DFT results

| crystal | symmetry | method | remark | result |
|---|---|---|---|---|
| RhPt | Pm-3m | r2SCAN meta-GGA | - | density of states within about 0.2 eV of the Fermi level 1.476 states/eV per atom; mean Fermi velocity 3.728 10⁵ m/s |
| orthorhombic V₄CuGa | Cmmm | DFT (PBEsol) | - | density of states within about 0.2 eV of the Fermi level 1.372 states/eV per atom; Drude plasma energy (mean over directions) 3.487 eV; resistivity times mean free path, ρλ (mean over directions) 9.530 10⁻¹⁶ Ω m² |
| tetragonal Ba₂SrRuO₆ | I4/m | DFT (PBEsol) | not the ground state | density of states within about 0.2 eV of the Fermi level 0.539 states/eV per atom; spin polarisation near the Fermi level 89.69 %; largest spin moment on one atom 1.054 μB |
| LaTiP2 | R-3m | r2SCAN meta-GGA | - | density of states within about 0.2 eV of the Fermi level 0.543 states/eV per atom; mean Fermi velocity 4.211 10⁵ m/s |
| hexagonal ZrPtGa | P6₃/mmc | HISS+SOC | - | density of states within about 0.2 eV of the Fermi level 0.483 states/eV per atom |
| tetragonal AuRhIn₂ | P4/mmm | DFT-LDA | - | density of states within about 0.2 eV of the Fermi level 0.470 states/eV per atom; mean Fermi velocity 6.482 10⁵ m/s |
| trigonal MoVRuC | P3̄m1 | DFT (PBEsol) | - | density of states within about 0.2 eV of the Fermi level 0.709 states/eV per atom; shear modulus (Hill average) 117.5 GPa; Young's modulus (Hill average) 309.0 GPa; elastic constant C11 442.6 GPa; elastic constant C12 145.6 GPa; elastic constant C13 208.4 GPa |
| cubic MgNiPtZn | F4̄3m | DFT-LDA | - | density of states within about 0.2 eV of the Fermi level 0.452 states/eV per atom; mean Fermi velocity 5.656 10⁵ m/s |